gaseous Se(SiMe3)Cl⁻, doublet, anion of: chloro(trimethylsilyl)selenium | ωB97X-D3(BJ) | Se-Si internuclear distance 2.237 Å | Se-Cl internuclear distance 2.819 Å | bond angle ∠(Cl–Se–Si) 83 degrees